Calculations on Ruddlesden-Popper Ba2SnO4 in I4/mmm (+2% uniaxial strain along [110], other dimensions held) with PBEsol yield an E_strained − E_unstrained of 3.562 meV per atom and a uniaxial stress σ (positive in tension) of 3.437 GPa.

Calculations on SnSi3 in Cmcm (-1% biaxial strain in the (001) plane) with GFN1-xTB (tight binding) yield an E_strained − E_unstrained of 2.038 meV per atom and an average in-plane normal stress (+ tensile, − compressive) of -1.432 GPa.

Calculations on BaSrAg2P2 in P-3m1 (-1.2% biaxial strain in the (0001) plane) with PBEsol+SOC yield an E_strained − E_unstrained of 3.190 meV per atom and an average in-plane normal stress (+ tensile, − compressive) of -1.793 GPa.

With PBEsol, we obtain for ZrSiC2 in P63mc (-2.25% (0001) biaxial strain) an E_strained − E_unstrained of 14.81 meV per atom and an average in-plane normal stress (+ tensile, − compressive) of -8.178 GPa.

Calculations on GaAl4PSb4 in R3m (+1% (0001) biaxial strain) with MACE-MPA-0 (machine-learned potential) yield an E_strained − E_unstrained of 1.944 meV per atom and an average in-plane normal stress (+ tensile, − compressive) of 1.107 GPa.

Calculations on Ga2AlN3 in P3m1 (-1.5% strain applied along the [0001] axis) with PBEsol yield an E_strained − E_unstrained of 2.998 meV per atom and a uniaxial stress σ (positive in tension) of -5.711 GPa.

Calculations on L12 TaRh3 (-1.2% strain applied along the [001] axis) with PET-OMAD-S (machine-learned potential) yield an E_strained − E_unstrained of 1.929 meV per atom and a uniaxial stress σ (positive in tension) of -3.573 GPa.

With PET-OMAD-S (machine-learned potential), we obtain for Cd2SSe in P-4m2 (+1.5% biaxial strain in the (110) plane) an E_strained − E_unstrained of 1.447 meV per atom and an average in-plane normal stress (+ tensile, − compressive) of 0.598 GPa.

With LDA, we obtain for 3R-WS2 in R3m (+1.2% shear strain between [11-20] and [1-100]) an E_strained − E_unstrained of 0.790 meV per atom and a shearing stress (τ) of 1.250 GPa.

With PBEsol, we obtain for Mg2CdZnO4 in I-42m (+1.6% (001) biaxial strain) an E_strained − E_unstrained of 1.450 meV per atom and an average in-plane normal stress (+ tensile, − compressive) of 1.101 GPa.

With LDA, we obtain for ordered Ba0.75Ca0.25Te in Cmmm (+2% (001) biaxial strain) an E_strained − E_unstrained of 5.928 meV per atom and an average in-plane normal stress (+ tensile, − compressive) of 1.270 GPa.

Calculations on KAgC2 in P4/mmm (-2.25% biaxial strain parallel to (110), zero out-of-plane strain) with PBEsol yield an E_strained − E_unstrained of 14.53 meV per atom and an average in-plane normal stress (+ tensile, − compressive) of -4.712 GPa.

With PBEsol, we obtain for Ga3AlN2P2 in Cm (+0.75% strain applied along the [010] axis) an E_strained − E_unstrained of 0.495 meV per atom and a uniaxial stress σ (positive in tension) of 1.390 GPa.

With r2SCAN, we obtain for K2InBiCl6 in R3 (+2.25% shear deformation between [11-20] and [0001]) an E_strained − E_unstrained of 0.364 meV per atom and a shearing stress (τ) of 0.152 GPa.

Calculations on B3N2P in Imm2 (+3.6% biaxial strain in the (100) plane, other dimensions held) with r2SCAN yield an E_strained − E_unstrained of 43.73 meV per atom and an average in-plane normal stress (+ tensile, − compressive) of 23.76 GPa.

With PBEsol, we obtain for LaLuCu2O2Se2 in P4mm (+1% biaxial strain in the (100) plane) an E_strained − E_unstrained of 1.702 meV per atom and an average in-plane normal stress (+ tensile, − compressive) of 1.644 GPa.

Calculations on PtS2Cl2 in C2/m (+2.4% strain applied along the [010] axis) with rVV10 yield an E_strained − E_unstrained of 3.531 meV per atom and a uniaxial stress σ (positive in tension) of 2.208 GPa.

Calculations on Na3H2At in I4/mmm (-1% biaxial strain in the (001) plane) with MS-PBEl yield an E_strained − E_unstrained of 0.808 meV per atom and an average in-plane normal stress (+ tensile, − compressive) of -0.510 GPa.

Calculations on Si3Ge2Sn in I-4m2 ([001] axis strained by +2.4%, remaining dimensions unchanged) with LDA yield an E_strained − E_unstrained of 4.908 meV per atom and a uniaxial stress σ (positive in tension) of 2.974 GPa.

With r2SCAN, we obtain for zinc-blende CdTe in F-43m (+3.38% shear strain between [001] and [110]) an E_strained − E_unstrained of 2.496 meV per atom and a shearing stress (τ) of 0.671 GPa.

Calculations on ordered GaP0.8Sb0.2 in Imm2 (+1% (100) biaxial strain) with GFN1-xTB (tight binding) yield an E_strained − E_unstrained of 2.011 meV per atom and an average in-plane normal stress (+ tensile, − compressive) of 1.328 GPa.

Calculations on K2BaMo2O8 in R-3m (-1% strain applied along the [1-100] axis) with MACE-MPA-0+D3(BJ) (machine-learned potential) yield an E_strained − E_unstrained of 0.168 meV per atom and a uniaxial stress σ (positive in tension) of -0.300 GPa.

Calculations on Ca2In2S5 in P-3m1 (-0.8% (0001) biaxial strain) with vdW-DF2 yield an E_strained − E_unstrained of 0.996 meV per atom and an average in-plane normal stress (+ tensile, − compressive) of -0.695 GPa.

Calculations on MgTe in F-43m (-1% biaxial strain in the (111) plane) with LDA yield an E_strained − E_unstrained of 1.354 meV per atom and an average in-plane normal stress (+ tensile, − compressive) of -0.666 GPa.

With PET-OMat-S (machine-learned potential), we obtain for Ga2AlInAs3Sb in Cm (+1% (100) biaxial strain) an E_strained − E_unstrained of 2.049 meV per atom and an average in-plane normal stress (+ tensile, − compressive) of 1.191 GPa.

Calculations on Mg5S3SeTe in Imm2 (+6.75% shear deformation between [100] and [010]) with PET-OMat-S+D3(BJ) (machine-learned potential) yield an E_strained − E_unstrained of 3.812 meV per atom and a shearing stress (τ) of 0.739 GPa.

Calculations on Si in Ia-3 (+1% biaxial strain in the (111) plane, other dimensions held) with r2SCAN yield an E_strained − E_unstrained of 2.627 meV per atom and an average in-plane normal stress (+ tensile, − compressive) of 2.259 GPa.

Calculations on SrCdAsI in R-3m (-2% biaxial strain in the (0001) plane) with PET-OMat-S+D3(BJ) (machine-learned potential) yield an E_strained − E_unstrained of 5.664 meV per atom and an average in-plane normal stress (+ tensile, − compressive) of -1.491 GPa.

Calculations on ordered Cd0.5Hg0.5Se in Cm (+1.5% (001) biaxial strain) with r2SCAN yield an E_strained − E_unstrained of 2.289 meV per atom and an average in-plane normal stress (+ tensile, − compressive) of 0.830 GPa.

Calculations on B2NP in P3m1 (+3% biaxial strain parallel to (11-20), zero out-of-plane strain) with MACE-MPA-0 (machine-learned potential) yield an E_strained − E_unstrained of 26.89 meV per atom and an average in-plane normal stress (+ tensile, − compressive) of 15.72 GPa.

With PBEsol, we obtain for CuInSSe in I212121 (-1.5% strain applied along the [001] axis) an E_strained − E_unstrained of 0.643 meV per atom and a uniaxial stress σ (positive in tension) of -0.610 GPa.

With r2SCAN+D3(BJ), we obtain for Mg2H2O3 in P-3m1 (-3% strain applied along the [11-20] axis) an E_strained − E_unstrained of 5.112 meV per atom and a uniaxial stress σ (positive in tension) of -6.730 GPa.